According to GGA-PBEsol, YB2C(100) in Pbam, no. 55 (6.7 Å film) has a surface formation energy of 2.57 J/m².